Computed values

At the ωB97M(2)//PBE0-D3(BJ) level, gaseous Mn(dmae)2 (dmae: 2-dimethylaminoethoxo) shows an energy of the quartet relative to the sextet of 40.6 kJ/mol.